Within r²SCAN+rVV10, the reaction Mo(CO)6 → MoC6O6(NH2)* (in which the surface's Si-N bond parts, with what it took from the surface in brackets) at a full inhibitor layer of butylamine (bound by BuNH2 → C4H11N*; 1.7 per nm²), less one molecule per cell, on NH₂/NH-terminated amorphous Si₃N₄ (4.3 NH₂/nm², 4.3 NH/nm²) (lateral cell area: 1.16 nm²) (remark: not checked against measurements; its edge-sharing tetrahedra may be unusually reactive; one patch of a glass that a learned potential made; the slab has a lower form) is found to have a transition-state energy referenced to the reactants at infinite separation of 0.66 eV, an activation barrier from the adsorbed state of 1.26 eV, an inhibitor-induced shift in transition-state energy (inhibited minus uninhibited surface, each at its best site) of -0.33 eV and an energy change of reaction from isolated reactants to adsorbed products of -0.79 eV.
The reaction Ru(EtCp)2 → C14H17Ru* + H* (by C-H scission; Ru(EtCp)2 = bis(ethylcyclopentadienyl)ruthenium) at a full inhibitor layer of CF3COOH (bound by CF3COOH → C2O2F3* + ½ H2; 6.3 per nm²) on clean ruthenium (0001) surface (lateral cell area: 1.57 nm²) was studied in rev-vdW-DF2//r²SCAN+rVV10 (remark: not checked against measurements; from a constrained structure, not a true saddle; the inhibitors move aside, over an unknown barrier), where its transition-state energy referenced to the reactants at infinite separation equals 4.13 eV, its activation barrier from the adsorbed state equals 4.86 eV and its inhibitor-induced shift in transition-state energy (inhibited minus uninhibited surface, each at its best site) equals 5.96 eV.
The reaction Mo(CO)6 → Mo(CO)5* + CO at a full inhibitor layer of (dimethylamino)trimethylsilane (bound by SiMe3(NMe2) + H* → SiC3H9* + C2H7N; 2.7 per nm²) on amorphous Al₂O₃ surface with an OH density of 7.2 nm⁻² (lateral cell area: 1.11 nm²) was studied in ωB97M-V//r²SCAN+rVV10 (remark: not checked against measurements; from a constrained structure, not a true saddle; one patch of a glass that a learned potential made; the slab has a lower form), where its transition-state energy referenced to the reactants at infinite separation equals 1.19 eV and its activation barrier from the adsorbed state equals 1.87 eV.
Within r²SCAN+rVV10, the reaction O-H* + MoO2Cl2 → O-MoO2Cl* + HCl at a full inhibitor layer of trimethoxy(phenyl)silane (bound by SiPh(OMe)3 + H* → SiC8H11O2* + CH4O; 2.1 per nm²), less one molecule per cell, on amorphous SiO₂ surface with an OH density of 4.1 nm⁻² (lateral cell area: 1.45 nm²) (remark: not checked against measurements; one patch of a glass that a learned potential made; the reference layer relaxed to a lower form; the slab has a lower form) is found to have a transition-state energy referenced to the reactants at infinite separation of -0.17 eV, an activation barrier from the adsorbed state of 0.79 eV, an energy change of reaction from isolated reactants to adsorbed products of -0.44 eV and a reaction energy from the separated reactants to the separated products of -0.03 eV.
The reaction Hf(OtBu)4 → Hf(OtBu)3* + OtBu* (Hf(OtBu)4 = tetrakis(tert-butoxo)hafnium) at a full inhibitor layer of ethanol (bound by EtOH → C2H5O* + ½ H2; 4.7 per nm²) on clean copper (111) surface (lateral cell area: 1.48 nm²) was studied in optB88-vdW//r²SCAN+rVV10 (remark: not checked against measurements; the inhibitors move aside, over an unknown barrier), where its transition-state energy referenced to the reactants at infinite separation equals 2.06 eV, its activation barrier from the adsorbed state equals 3.30 eV, its inhibitor-induced shift in transition-state energy (inhibited minus uninhibited surface, each at its best site) equals 2.82 eV and its energy change of reaction from isolated reactants to adsorbed products equals 1.92 eV.
The reaction [C4H10O3Si]H* + MoCl5 → [C4H10O3Si]MoCl4* + HCl at a full inhibitor layer of butyltrihydroxysilane (bound by Si(nBu)(OH)3 → SiC4H11O3* + ½ H2; 5.4 per nm²), less one molecule per cell, on clean tungsten (110) surface (lateral cell area: 1.48 nm²) was studied in optB88-vdW//r²SCAN+rVV10 (remark: not checked against measurements; an unconfirmed saddle; the reference layer relaxed to a lower form), where its transition-state energy referenced to the reactants at infinite separation equals -1.17 eV.
The reaction Ru(C6H6)(chd) → Ru(chd)* + C6H6* (Ru(C6H6)(chd) = (benzene)(1,3-cyclohexadiene)ruthenium) at a full inhibitor layer of acetic acid (bound by AcOH → C2H3O2* + ½ H2; 5.6 per nm²), less one molecule per cell, on clean TiN(100) surface (lateral cell area: 1.78 nm²) was studied in optB88-vdW//r²SCAN+rVV10 (remark: not checked against measurements; from a constrained structure, not a true saddle), where its transition-state energy referenced to the reactants at infinite separation equals -0.49 eV and its inhibitor-induced shift in transition-state energy (inhibited minus uninhibited surface, each at its best site) equals 0.50 eV.
The reaction MoCl5 → MoCl4* + Cl* at a full inhibitor layer of acetylacetone (enol) (bound by Hacac + OH* → C5H7O2* + H2O; 3.3 per nm²), less one molecule per cell, on amorphous HfO₂ surface with an OH density of 6.7 nm⁻² (lateral cell area: 1.19 nm²) was studied in rev-vdW-DF2//r²SCAN+rVV10 (remark: not checked against measurements; one patch of a glass that a learned potential made; the top may be a constrained point on the way into the layer), where its transition-state energy referenced to the reactants at infinite separation equals 0.01 eV and its inhibitor-induced shift in transition-state energy (inhibited minus uninhibited surface, each at its best site) equals 2.17 eV.
The reaction Si-CH3 + HCl → Si-Cl + CH4 of one molecule with one Si-CH3 bond in porous OSG (SiCOH) network of composition Si₂₇C₁₈O₄₅H₅₄ with three Si atoms for every two methyl groups (at one 1.84 Å bond picked for a low transition state, with the attacked Si bonded to O at 1.62, O at 1.62, O at 1.63 and C at 1.84 Å, and the leaving C to 3 H and 1 Si at angles of 111°, 111° and 112° to the bond) was studied in PBE0-D3(BJ) on r²SCAN+rVV10 geometries (remark: barely checked against measurements; the glass is a bond-switching model; probably about 0.2 eV too low, to judge by coupled cluster on molecules), where its energy of the activated complex relative to the free gas and the bare glass equals 1.53 eV and its barrier to reaction from the molecule's energetically most favourable state beside the bond equals 1.93 eV.